Calculated properties

## SrIr2CdBi2 [P-4m2], gap: HSE06, wavelength: 248, period: 100, width: 30, height: 150
Meep, on r2SCAN results
extinction ratio of the wire grid at 248 nm: 31.7 dB
optical transmission through the wire-grid polarizer (WGP) at 248 nm: 44 %

## BiAuO2 [Pnma]
Meep, on r2SCAN with the gap of HSE06 results
extinction ratio of the wire grid at 248 nm: 36.5 dB
optical transmission through the wire-grid polarizer (WGP) at 248 nm: 43 %

## MoO3 [R-3c], gap: G0W0, wavelength: 248, period: 100, width: 30, height: 150
Meep, on r2SCAN with the gap of G0W0@r2SCAN results
extinction ratio of the wire grid at 248 nm: 23.1 dB
optical transmission through the wire-grid polarizer (WGP) at 248 nm: 46 %

## VMoO5F [P-1], gap: G0W0, wavelength: 248, period: 100, width: 30, height: 150
Meep, on r2SCAN+U with the gap of G0W0@r2SCAN results
extinction ratio of the wire grid at 248 nm: 34.6 dB
optical transmission through the wire-grid polarizer (WGP) at 248 nm: 39 %

## SrLa5BiSe7 [P1]
Meep, on r2SCAN with the gap of HSE06 results
extinction ratio of the wire grid at 248 nm: 39.9 dB
optical transmission through the wire-grid polarizer (WGP) at 248 nm: 42 %

## Rb2NaIn3Te6 [Ibam]
Meep, on r2SCAN+rVV10 with the gap of HSE06 results
extinction ratio of the wire grid at 248 nm: 60.6 dB
optical transmission through the wire-grid polarizer (WGP) at 248 nm: 41 %

## MgIn2Te4 [I-4]
Meep, on r2SCAN+rVV10 with the gap of HSE06 results
extinction ratio of the wire grid at 248 nm: 43.2 dB
optical transmission through the wire-grid polarizer (WGP) at 248 nm: 41 %

## LaIr2CdBi2 [P-4m2]
Meep, on r2SCAN+rVV10 results
extinction ratio of the wire grid at 248 nm: 33.8 dB
optical transmission through the wire-grid polarizer (WGP) at 248 nm: 45 %

## CuMnO3 [P-1]
Meep, on r2SCAN+U with the gap of HSE06 results
extinction ratio of the wire grid at 248 nm: 42.7 dB
optical transmission through the wire-grid polarizer (WGP) at 248 nm: 36 %

## La3NiSe4 [I-42d]
Meep, on r2SCAN results
extinction ratio of the wire grid at 248 nm: 47.5 dB
optical transmission through the wire-grid polarizer (WGP) at 248 nm: 41 %

## PtPS [Pbcn], gap: HSE06, wavelength: 248, period: 100, width: 30, height: 150
an index that was given by hand results
remark: with an index that was given by hand
extinction ratio of the wire grid at 248 nm: 47.7 dB
optical transmission through the wire-grid polarizer (WGP) at 248 nm: 42 %
film RI at 248 nm: 2.68
imaginary part of the film's refractive index at 248 nm: 1.68

## Tl2Nb2O7 [Imma], gap: HSE06, wavelength: 248, period: 100, width: 30, height: 150
Meep, on r2SCAN with the gap of HSE06 results
extinction ratio of the wire grid at 248 nm: 44.8 dB
optical transmission through the wire-grid polarizer (WGP) at 248 nm: 37 %

## Li2Ag4Te3 [P-3m1]
Meep, on r2SCAN+D4 with the gap of HSE06 results
extinction ratio of the wire grid at 248 nm: 48.5 dB
optical transmission through the wire-grid polarizer (WGP) at 248 nm: 42 %

## Li6SbTe2 [P-3m1]
Meep, on r2SCAN+D4 results
extinction ratio of the wire grid at 248 nm: 46.1 dB
optical transmission through the wire-grid polarizer (WGP) at 248 nm: 32 %

## pyrochlore Bi2Ti2O7
Meep, on r2SCAN with the gap of HSE06 results
extinction ratio of the wire grid at 248 nm: 38.5 dB
optical transmission through the wire-grid polarizer (WGP) at 248 nm: 42 %

## SnTaS2 [P63/mmc]
Meep, on r2SCAN results
extinction ratio of the wire grid at 248 nm: 53.6 dB
optical transmission through the wire-grid polarizer (WGP) at 248 nm: 42 %

## Sb12SiO20 [I23]
Meep, on r2SCAN with the gap of HSE06 results
extinction ratio of the wire grid at 248 nm: 29.4 dB
optical transmission through the wire-grid polarizer (WGP) at 248 nm: 44 %

## Bi3SbS6 [P21]
Meep, on r2SCAN+rVV10 with the gap of HSE06 results
extinction ratio of the wire grid at 248 nm: 34.9 dB
optical transmission through the wire-grid polarizer (WGP) at 248 nm: 46 %

## Li2YAg2Te4 [P-3m1]
Meep, on r2SCAN+D4 results
extinction ratio of the wire grid at 248 nm: 42.3 dB
optical transmission through the wire-grid polarizer (WGP) at 248 nm: 40 %

## Ag2ZnSiSe4 [I-4], gap: HSE06, wavelength: 248, period: 100, width: 30, height: 150
an index that was given by hand results
remark: with an index that was given by hand
extinction ratio of the wire grid at 248 nm: 54.5 dB
optical transmission through the wire-grid polarizer (WGP) at 248 nm: 41 %
film RI at 248 nm: 2.77
imaginary part of the film's refractive index at 248 nm: 1.54

## BaSrTe2 [R-3m]
Meep, on r2SCAN with the gap of HSE06 results
extinction ratio of the wire grid at 248 nm: 33.5 dB
optical transmission through the wire-grid polarizer (WGP) at 248 nm: 44 %

## UO3 [Pm-3m]
Meep, on r2SCAN with the gap of HSE06 results
extinction ratio of the wire grid at 248 nm: 37.1 dB
optical transmission through the wire-grid polarizer (WGP) at 248 nm: 44 %

## SrPbTi2O6 [Fm-3m], gap: HSE06, wavelength: 248, period: 100, width: 30, height: 150
an index that was given by hand results
remark: with an index that was given by hand
extinction ratio of the wire grid at 248 nm: 44.3 dB
optical transmission through the wire-grid polarizer (WGP) at 248 nm: 42 %
film RI at 248 nm: 2.63
imaginary part of the film's refractive index at 248 nm: 1.71

## Li8InGa7Te16 [P2]
Meep, on r2SCAN+rVV10 with the gap of HSE06 results
extinction ratio of the wire grid at 248 nm: 61.9 dB
optical transmission through the wire-grid polarizer (WGP) at 248 nm: 41 %

## Sr5La19Bi3S29 [P1], gap: own, wavelength: 248, period: 100, width: 30, height: 150
Meep, on r2SCAN results
extinction ratio of the wire grid at 248 nm: 42.5 dB
optical transmission through the wire-grid polarizer (WGP) at 248 nm: 43 %

## SbCl3 [R-3c]
Meep, on r2SCAN with the gap of HSE06 results
extinction ratio of the wire grid at 248 nm: 26.5 dB
optical transmission through the wire-grid polarizer (WGP) at 248 nm: 48 %

## Hf4AsN4Br2 [R-3m], gap: HSE06, wavelength: 248, period: 100, width: 30, height: 150
Meep, on r2SCAN+rVV10 results
extinction ratio of the wire grid at 248 nm: 48.8 dB
optical transmission through the wire-grid polarizer (WGP) at 248 nm: 40 %

## RhVO4 [P43]
Meep, on r2SCAN with the gap of HSE06 results
extinction ratio of the wire grid at 248 nm: 43.4 dB
optical transmission through the wire-grid polarizer (WGP) at 248 nm: 43 %

## Ti3WO8 [P2/m]
Meep, on r2SCAN+U with the gap of HSE06 results
extinction ratio of the wire grid at 248 nm: 29.5 dB
optical transmission through the wire-grid polarizer (WGP) at 248 nm: 45 %

## Cs8Mg3Zn9Te16 [P2]
Meep, on r2SCAN with the gap of HSE06 results
extinction ratio of the wire grid at 248 nm: 55.0 dB
optical transmission through the wire-grid polarizer (WGP) at 248 nm: 40 %

## Ca4LaBiTe4 [I4/m], gap: HSE06, wavelength: 248, period: 100, width: 30, height: 150
an index that was given by hand results
remark: with an index that was given by hand
extinction ratio of the wire grid at 248 nm: 62.9 dB
optical transmission through the wire-grid polarizer (WGP) at 248 nm: 41 %
film RI at 248 nm: 2.80
imaginary part of the film's refractive index at 248 nm: 1.61

## HfSe2 [R-3m], gap: HSE06, wavelength: 248, period: 100, width: 30, height: 150
Meep, on r2SCAN with the gap of HSE06 results
extinction ratio of the wire grid at 248 nm: 17.1 dB
optical transmission through the wire-grid polarizer (WGP) at 248 nm: 57 %